Calculated properties

## F-modified Al(111) (10.9 F nm⁻² added to the bare surface), recoil ejection of AlF from the surface, kick along the outward normal to the group AlF as a whole with ligands that it shared with its neighbours, which has 6 Al-Al and 1 F-Al bonds to the surface and whose Al lies 4.28 Å below the highest atom, 0.83 nm² cell at 0 K
r2SCAN molecular dynamics results
remark: not checked against measurements
estimated asymptotic outward kinetic energy of AlF for an initial recoil energy of 4.375 eV: 0.06 eV
estimated asymptotic outward kinetic energy of AlF for an initial recoil energy of 4.879 eV: 0.20 eV
estimated asymptotic outward kinetic energy of AlF for an initial recoil energy of 5.147 eV: 0.26 eV
estimated asymptotic outward kinetic energy of AlF for an initial recoil energy of 5.701 eV: 0.59 eV
estimated asymptotic outward kinetic energy of AlF for an initial recoil energy of 6.726 eV: 1.45 eV